Calculated properties

Task: estimate the r2SCAN+rVV10 result for atomic F adsorbed on bare θ-TaN(0001), ending in Ta (coverage 1.12 per nm²) (remark: the surface is metastable, as it has a lower form).
Answer: net Bader charge on the adsorbate -0.77 e, work function change on adsorption -0.13 eV and magnitude of the adsorbate's Hirshfeld spin moment 0.00 μB

Task: estimate the PBE0-D3(BJ) result for the gas-phase reaction SnH2I2 → SnH2I + I.
Answer: Sn-I distance to the leaving ligand in the reactant 2.676 Å, total Wiberg-Mayer bond order to the leaving ligand 0.95, relaxed force constant of the bond that breaks 157 N/m, Bader charge on the leaving ligand in the reactant -0.40 e and electronic dissociation energy to unrelaxed fragments 293 kJ/mol

Q: What does HSE06 give for the vacancy-fluorine pair (V_O–F_O) in β-gallia in No. 12 (in the lowest form on its migration path) (remark: a rival form or path lies close; not checked against measurements)?
A: The lowest principal value of the elastic dipole (positive if it expands the crystal) (charge +1, Fermi level at the valence band top) is -9.0 eV, the middle principal value of the elastic dipole (positive if it expands the crystal) (charge +1, Fermi level at the valence band top) is -0.5 eV and the highest principal value of the elastic dipole (positive if it expands the crystal) (charge +1, Fermi level at the valence band top) is 2.4 eV.

Q: What does TASK give for WRh3 in No. 194 (remark: not checked against measurements)?
A: The ballistic conductance per area (across the (0001) plane) is 0.789 ×10¹⁵ S/m², the ballistic conductance per area (across the (10-10) plane) is 0.639 ×10¹⁵ S/m², the ballistic conductance per area (across the (11-20) plane) is 0.630 ×10¹⁵ S/m², the ballistic conductance per area (across the (10-11) plane) is 0.792 ×10¹⁵ S/m² and the ballistic conductance per area (mean over all planes) is 0.737 ×10¹⁵ S/m².

Q: What does RPBE//rev-vdW-DF2 give for the reaction CH3CH2CHC* → CH2CH2CHC* + H* on Ru(0001)?
A: The activation barrier from the adsorbed reactant is 0.89 eV.

Task: estimate the RPBE//rev-vdW-DF2 result for NH3* on Co(0001) (0.85 nm² cell) (remark: not checked against measurements; at best metastable in rev-vdW-DF2).
Answer: mean adsorption energy per adsorbate (negative if bound) (7.1 per nm²) 0.14 eV

Q: What does harmonic transition-state theory on rev-vdW-DF2 give for SiH3SiHSiH3(ads) → SiH3SiH(ads) + SiH3(ads) on Mo3Si(110) with Si termination (remark: this method missed its lab check on barriers; an adsorbate has partly split)?
A: The log10 of the forward rate constant in s⁻¹ (200 °C) is 8.7, the log10 of the forward rate constant in s⁻¹ (300 °C) is 9.5, the log10 of the forward rate constant in s⁻¹ (400 °C) is 10.0 and the log10 of the backward rate constant in s⁻¹ (300 °C, per site at unit coverages) is 3.0.

Q: What does r2SCAN + T-matrix and Boltzmann transport give for a substitutional phosphorus impurity at the silicon site (P_Si) in beta-trisilicon tetranitride (charge +1, no free-carrier scattering, averaged over directions) (remark: this method missed its lab check on dopants that give free carriers; the defect's scattering is probably a little low; this method makes the pure crystal's conductivity far too high; a defect's relative effect may be much too large)?
A: The threshold defect concentration (lowering the lattice thermal conductivity at 300 K by 10%) is 1.3e+20 cm⁻³.

Task: estimate the r2SCAN+rVV10 result for barium-doped tetragonal Hf0.5Zr0.5O2 (space group P42/nmc) with Ba on 9.38% of its cation sites and compensating vacancies on 4.69% of its O sites (stress-free, one quasi-random Zr15Hf14Ba3O61 cell) (remark: the tetragonal cell is distorted, and is tetragonal only on average).
Answer: effective coordination number of O 3.3 and mean bond length of O 2.151 Å

Task: estimate the rev-vdW-DF2 result for the band of the O-H stretch of OH bonded to Hf and In (one mode per cell) at the reacting site after the step O-H* + HfCl4 → O-HfCl3* + HCl on hydroxyl-bearing (111) face of In2O3 (bixbyite structure) with 3.4 OH per nm² in bridging sites (1.8 nm² cell) (remark: such values missed their lab check in r2SCAN+rVV10; noisy force constants; the product may have lower forms).
Answer: harmonic wavenumber 3635 cm-1

Q: What does transition-state theory on rev-vdW-DF2//r2SCAN+rVV10 give for the reaction MoO2Cl2 → MoOCl2* + O* at a full inhibitor layer of hexanethiol (bound by HexSH → C6H13* + S* + ½ H2; 2.6 per nm²) on clean Mo(110) (1.54 nm² cell, gas at 10 Pa) (remark: not checked against measurements; from a constrained structure, not a true saddle; other bonds change too; the inhibitors move aside, over an unknown barrier; the product can fall back, so it assumes a further step that takes 1 s; with estimated vibrations)?
A: The log10 of the net rate per site in s⁻¹, ignoring competing reactions (250 °C) is 1.6, the log10 of the net rate per site in s⁻¹, ignoring competing reactions (400 °C) is 1.2 and the log10 of the net rate per site in s⁻¹, ignoring competing reactions (550 °C) is -0.7.

Task: estimate the rev-vdW-DF2 result for one Ag atom filling a single Ir vacancy 0.6 Å beneath the Si-terminated (011) facet of IrSi (axes b < a < c).
Answer: height of Ag above the clean surface's top atoms -0.05 Å, displacement of Ag from the lattice site 0.55 Å, distance from Ag to the nearest Si 2.51 Å, distance from Ag to the nearest Ir 2.81 Å, Bader charge of Ag -0.08 e and largest displacement of a host atom 0.27 Å

Task: estimate the ωB97M-V//ωB97X-D3(BJ) result for gaseous Rh(allyl) (name: (allyl)rhodium).
Answer: Rh 4d share of the orbital emptied by vertical ionization 87 %, C 2p share of the orbital emptied by vertical ionization 7 %, Rh 5s share of the orbital emptied by vertical ionization 5 % and root-mean-square radius of the orbital emptied by vertical ionization 1.2 Å

Task: estimate the PBEsol result for randomly placed Al atoms on Sc sites in scandium trialuminide in No. 221 (12.0 per 100 lattice sites, or 48% of the Sc sites).
Answer: density 2.90 g/cm³ and volume change from the perfect crystal with as many sites (uncertain by 0.5 points or more) -0.9 %

Q: What does r2SCAN on HSE06 geometries give for a hafnium self-interstitial (Hf_i) in baddeleyite-type hafnium dioxide (charge -1, spin 1/2, about C1 symmetry)?
A: The net spin on all the Hf atoms is 0.70 electrons and the net spin on all the O atoms is 0.30 electrons.

Task: estimate the ωB97M-V/C-PCM//B3LYP-D4 result for the aqueous cleavage of the Si-N bond of Si(NH2)2F-NHSiH3 (a cluster model of silicon nitride) by water (4 further explicit waters, in pure water, associative path) (remark: this method missed its lab check; ωB97M-V's Si-N barriers are far below those from measured etch rates).
Answer: Gibbs energy barrier at 25 °C (largest rise from the reactants or any minimum reached first) 63.2 kJ/mol and log10 of the Eyring rate per bond in s⁻¹ (25 °C, in pure water) 1.7

Q: What does HSE06 on r2SCAN geometries give for an extra Ir atom in amorphous HfO2 (charge 0, mean over cells) (remark: not checked against measurements; a learned potential made the glass; a lower path may be missing)?
A: The barrier to migrate 10 Å from its lowest site is 3.11 eV.

Q: What does rev-vdW-DF2//r2SCAN+rVV10 give for a rearranged form of amorphous Al2O3 with F, after adsorbing 0.9 HF per nm² (1.11 nm² cell) (remark: a rebuilt layer, which a real surface needn't reach; one patch of a glass that a learned potential made)?
A: The shift of the vacuum level from the unmodified surface (against the potential deep in the slab) is 0.03 eV.

Q: What does ωB97X-D3(BJ) give for the reaction of Al(C2H5)3 with HI to form Al(C2H5)2I and C2H6 in the gas phase?
A: The reaction entropy at 298 K and 1 bar is 0.5 J/(mol K) and the zero-point contribution to the reaction enthalpy is 16.8 kJ/mol.

Task: estimate the r2SCAN result for vacancy-mediated silver diffusion on the titanium sublattice in α-titanium in No. 194 (path: the lowest for long-range travel within one plane) (remark: a rival form or path lies close; the same calculation in PBEsol missed its lab check).
Answer: lowest principal value of the saddle's elastic dipole less the ground state's orientation average (positive if it expands the crystal) -4.6 eV, middle principal value of the saddle's elastic dipole less the ground state's orientation average (positive if it expands the crystal) -1.6 eV and highest principal value of the saddle's elastic dipole less the ground state's orientation average (positive if it expands the crystal) 7.1 eV

Q: What does r2SCAN + Boltzmann transport with a constant mean free path give for Pd5TlSe in P4/mmm (r2SCAN structure) (remark: not checked against measurements)?
A: The transverse orbital magnetoresistance Δρ/ρ (averaged over three axes, with field times mean free path at 100 T nm) is 1.2 %, the transverse orbital magnetoresistance Δρ/ρ (averaged over three axes, with field times mean free path at 1000 T nm) is 37 %, the longitudinal orbital magnetoresistance Δρ/ρ (averaged over three axes, with field times mean free path at 100 T nm) is 0.71 % and the longitudinal orbital magnetoresistance Δρ/ρ (averaged over three axes, with field times mean free path at 1000 T nm) is 19 %.

Task: estimate the r2SCAN-D4//PBE0-D3(BJ) result for the gas-phase reaction W(iBu)Cl5 → WCl5 + iBu (remark: spin-orbit coupling is treated only roughly).
Answer: bond dissociation enthalpy at 298 K 88.7 kJ/mol

Task: estimate the LAK on r2SCAN geometries result for an In atom (bonded to 5 O; 2.69 Å from the defect) at interstitial H (charge +1; as a hydroxyl; nearest metals In at 2.5 Å, In at 2.7 Å, In at 2.7 Å, Ga at 2.7 Å and Ga at 2.8 Å) in amorphous InGaZnO4 (a-InGaZnO4) (remark: such values missed their lab check, which had only other elements; a learned potential made the glass).
Answer: quadrupole coupling C_Q of ¹¹⁵In 160 MHz

Q: What does CCSD(T)//PBE0-D3(BJ) give for the gas-phase reaction Se(OiPr)2 → SeH(OiPr) + Me2CO (remark: not checked against measurements)?
A: The reaction enthalpy at 298 K is 7.0 kJ/mol.

Task: estimate the rev-vdW-DF2 result for solid Zn2(C9H18NO)2(Et)2 (C9H18NO has SMILES CC1(C)CCCC(C)(C)N1[O-]) (molecular crystal, space group C2/c, 2 formula units per primitive cell).
Answer: mean Zn-O bond length 1.975 Å, mean Zn-C bond length 1.949 Å, shortest intermolecular H-H contact 2.05 Å, shortest intermolecular C-H contact 2.76 Å and shortest intermolecular C-C contact 3.77 Å

Q: What does ωB97M-V//ωB97X-D3(BJ) give for the gas-phase dissociative ionization e⁻ + SH(NEt2) → SH⁺ + NEt2 + 2 e⁻ (remark: not checked against measurements)?
A: The thermochemical threshold energy at 0 K is 12.89 eV.

Q: What does scalar-relativistic r2SCAN give for the He + Sr system (two neutral atoms in free space) (lowest electronic state found, spin-unrestricted)?
A: The expectation value of S² (1.3 Å apart) is 0.00, the expectation value of S² (1.4 Å apart) is 0.00, the expectation value of S² (1.5 Å apart) is 0.00, the expectation value of S² (1.6 Å apart) is 0.00, the expectation value of S² (1.8 Å apart) is 0.00 and the expectation value of S² (2 Å apart) is 0.00.

Q: What does ωB97M-V/SMD//B3LYP-D4 give for the third transition state in the aqueous cleavage of the Si-F bond of Si(OSiH3)(OH)2-F (a cluster model of fluorinated SiO2) by water (3 further explicit waters, in pure water, associative path; at this point: Si-F breaks)?
A: The Si-F Wiberg bond order (bond to the leaving group) is 0.18, the intrinsic atomic orbital charge on the central Si is 1.93 e and the intrinsic atomic orbital charge on the leaving F is -0.63 e.

Q: What does HSE06 give for the vacancy-carbon pair (V_N–C_N) in w-aluminium nitride (charge -1, spin 1/2, about Cs symmetry, nucleus: Al with 4 N at 1.87 to 1.89 Å, 5.95 Å from the atom with the most spin)?
A: The quadrupole coupling eQVzz/h of ²⁷Al is 1.13 MHz, the field-gradient asymmetry η is 0.24, the net spin on the atom (in its Voronoi cell) is 0.009 electrons, the net s spin on the atom (in its PAW sphere) is 0.002 electrons, the net p spin on the atom (in its PAW sphere) is 0.004 electrons and the net d spin on the atom (in its PAW sphere) is 0.001 electrons.

Q: What does LC-ωPBE-D3(BJ)/SMD//B3LYP-D4 give for the aqueous cleavage of the Si-N bond of SiH2(NH2)-NHSiH3 (a cluster model of hydrogen-rich nitride or polysilazane) by F⁻ (3 further explicit waters, etchant at 1 mol/L, an alternative to the lowest path found, associative path) (remark: this method missed its lab check; rough, as a constrained structure stands in for a saddle; ωB97M-V's Si-N barriers are far below those from measured etch rates)?
A: The Gibbs energy barrier at 25 °C (largest rise from the reactants or any minimum reached first) is 77.4 kJ/mol.

Q: What does RPBE//rev-vdW-DF2 give for Ti(C2H5)I3 adsorbed on Al-terminated γ-TiAl(110) (remark: the same calculation in rev-vdW-DF2 missed its lab check)?
A: The formation energy (against Ti(s), CH4(g), HI(g) and H2(g)) is -2.59 eV.

Task: estimate the optB88-vdW//rev-vdW-DF2 result for IrF6* on Al/Ir-terminated IrAl(110) (remark: the same calculation in rev-vdW-DF2 missed its lab check on binding energies; the surface itself rearranges; some starts fell apart, so it may be short-lived).
Answer: harmonic free energy of adsorption at 10 Pa (200 °C) -3.40 eV, harmonic free energy of adsorption at 10 Pa (300 °C) -3.14 eV and harmonic free energy of adsorption at 10 Pa (400 °C) -2.88 eV